{"formula": "AuAlS₂", "sg": "Ibam", "case": "cadmium on the aluminum site (CdAl), 1 in every 8 substituted", "xc": "r2SCAN-L", "remark": "doubtful: it includes the strain energy of another functional's geometry", "substitution energy E_sub [eV]": 2.13}
{"formula": "Nb₄W₂C₅", "sg": "C2", "case": "selenium on the carbon site (SeC) (site 4 of 5), 1 in every 15 substituted", "xc": "HSE06 hybrid DFT", "remark": "doubtful: it includes the strain energy of another functional's geometry", "substitution energy E_sub [eV]": 3.27}
{"formula": "Ni₃ZnO₇", "sg": "R3̄", "case": "sulfur on the oxygen site (SO) (next to 3 Ni), 1 in every 28 substituted", "xc": "DFT (PBEsol)", "substitution energy E_sub [eV]": 1.15}
{"formula": "Pt₇NiSi₈", "sg": "Pm", "case": "gallium on the platinum site (GaPt) (site 7 of 7), 1 in every 14 substituted", "xc": "r2SCAN meta-GGA", "substitution energy E_sub [eV]": 3.04}